Computed values

[r2SCAN] ZrSnO4 in P2/c: high-frequency dielectric constant ε∞ = 4.38, wavenumber of the softest optical phonon = 134 cm-1, max. Gamma-point phonon frequency (incl. LO/TO splitting) = 753 cm-1, largest principal refractive index = 2.13, maximum principal value of the zirconium Born effective charge tensor = 5.99 e
[r2SCAN] Mn2RhGe3 in Cmmm: mass density = 7.44 g/cm3, energy relative to competing phases = 122 meV/atom, cohesion energy = 4.11 eV/atom, Fermi-level density of states = 0.36 per eV per atom